DFT results

compound	symmetry	case	method	result
CsPb2F5	I4/mmm	+0.8% uniaxial strain along [100]	PET-MAD-S 1.6+D3(BJ) (machine-learned potential)	strain energy Es 0.249 meV per atom; applied uniaxial stress (σ > 0 for tension) 0.543 GPa
stannite Ag₂ZnSiS₄	-	-	PBEsol	C33 106.8 GPa; C44 28.70 GPa; isotropic Poisson ratio (VRH) 0.360; longitudinal sound velocity vl (polycrystalline) 4.796 km/s; isotropic aggregate VS 2.244 km/s; Debye temperature derived from elastic moduli 276.4 K